| Crystal | System | Method | Net spin on the atom (in its Voronoi cell) [electrons] |
|---|---|---|---|
| baddeleyite-type HfO2 | complex of a W dopant on a Hf site and an Y dopant on a Hf site, charge -1, spin 1, about C1 symmetry, nucleus: Hf with 7 O at 2.04 to 2.23 Å, 3.4 Å from the atom with the most spin | PBEsol on HSE06 geometries | 0.008 |